First-principles data

| compound | space group | theory | result |
|---|---|---|---|
| Ba2MnPuS5 | Cmc21 | r²SCAN+rVV10 | field gradient Vzz (Mn) 5.27 ×10²¹ V/m²; field gradient's asymmetry (Mn) 0.33; quadrupole coupling size (Mn) 42.1 MHz; highest NQR line (Mn) 12.4 MHz |
| Sc₃MgRh₄ intermetallic | R3̄m, no. 166 | r2SCAN meta-GGA | unscreened plasma energy of free electrons 4.99 eV; lowest plasmon 10.47 eV; plasmonic quality −ε1/ε2 at 633 nm 0.53; sunlight absorbed by an opaque piece 40 %; daylight through a 10 nm film 40 %; width of hyperbolic range 0.00 eV |
| manganese plutonium chloride (MnPuCl₆) | C2/m, no. 12 | r²SCAN+U+rVV10 | hole density of states mass 6.6 m_e; effective density of valence states at 300 K 4.2e+20 per cm³; distance to the next valence band of its spin 0.01 eV |
| NaSn₂SbCl₈ | P2/m, no. 10 | HSE06 hybrid DFT | calculated least direct gap 3.08 eV; calculated band gap with spin-orbit coupling 2.46 eV; calculated least direct gap with spin-orbit coupling 2.94 eV |